DFT results

Calculations on KNaTa2O6 (space group P4/mmm) with SevenNet-l3i5+D3(BJ) (machine-learned potential) yield a single-crystal elastic constant C44 of 73.50 GPa, a ν_H of 0.266, an aggregate compressional wave velocity V_P of 7.043 km/s, a transverse sound velocity v_t of the polycrystalline aggregate of 3.980 km/s and an elastic Debye temperature θ_D of 565.2 K.

Calculations on Ga4TeSe3 (space group P3m1) (+2.25% shear strain between [1-100] and [0001]) with PBE+D3(BJ) yield a mean nearest-neighbor separation of 2.491 angstrom, a minimum first-shell distance around Te of 2.619 angstrom and a largest Te–ligand distance in the first coordination shell of 2.623 angstrom.

With PBE+D3, we obtain for CuAu-ordered In0.5Ga0.5Sb a bulk elastic modulus of 45 GPa.

Calculations on an ultrathin sheet of ZrSSe with DFT-PBEsol yield a computed band gap of 0.6 eV.

With PET-OMAD-S (machine-learned potential), we obtain for Ti2Nb3N5 (space group R-3m) an E_form of -1.5 eV per atom.

Calculations on AgInBi2 (space group Immm) (+2% biaxial strain in the (001) plane) with DFT-PBE (remark: doubtful) yield a total energy per atom referenced to zero strain of 3.241 meV per atom.

With DFT-PBE, we obtain for orthorhombic ordered Ta0.5Nb0.5P (space group Imm2, #44) (+3% isotropic strain within the (001) plane) a total energy per atom referenced to zero strain of 32.57 meV per atom and an average in-plane stress (σ_xx + σ_yy)/2 (tensile > 0) of 10.59 GPa.

With PET-OMat-S (machine-learned potential), we obtain for orthorhombic CoAuIn2 (space group Cmmm, #65) an average volume per atom of 20 Å³/atom.

With DFT-PBEsol, we obtain for Ta5TiC6 (space group Cmmm) (+0.75% uniaxial strain along [100]) (remark: doubtful: the k-mesh, or the interpolation on it, may be too coarse) a unit-cell parameter b of 13.22 angstrom, a minimum first-shell distance around Ta of 2.179 angstrom and a largest Ta–ligand distance in the first coordination shell of 2.244 angstrom.

Calculations on monoclinic Ta2Nb2TiC5 (space group Cm, #8) with DFT (LDA) yield a computed band gap of 0.0 eV.

Calculations on hexagonal MoRe6Co (space group P-6m2, #187) (+1% isotropic strain within the (11-20) plane) with MACE-MPA-0 (machine-learned potential) yield a total energy per atom referenced to zero strain of 4.418 meV per atom and an average in-plane stress (σ_xx + σ_yy)/2 (tensile > 0) of 4.777 GPa.

With PET-OMat-S (machine-learned potential), we obtain for HfRuVN3 (space group I4mm) an average volume per atom of 10 Å³/atom.